crystal & symmetry & functional & result \\
\hline
monoclinic Cr2 Mn1 Te6 Tl2 & C2/m & r2SCAN+rVV10 & magnitude of the Mn spin magnetic moment with spin-orbit coupling 3.93 Bohr magnetons; magnitude of the Cr spin magnetic moment with spin-orbit coupling 3.18 Bohr magnetons; magnitude of the Te spin magnetic moment with spin-orbit coupling 0.16 Bohr magnetons; net spin moment with SOC 9.46 μB per formula unit \\
tetragonal Cr1 Fe2 Pd9 & P4/mmm & r2SCAN & formation enthalpy -0.14 eV/atom \\
Zr3Ru & Immm & r2SCAN & first-neighbor distance r(Zr–Ru) 2.74 angstrom \\
tetragonal Ag3 In4 La2 Zn1 & P-4m2 & r2SCAN & mean net atomic charge of La from Bader analysis 1.55 e; mean net atomic charge of Ag from Bader analysis -0.77 e; mean net atomic charge of Zn from Bader analysis -0.25 e; mean net atomic charge of In from Bader analysis -0.13 e \\